Simulation summary

Calculations on the (100) surface of TiGeO4 (space group Cmmm) (9.6 Å film) with PW91 yield an EA of 6.48 eV.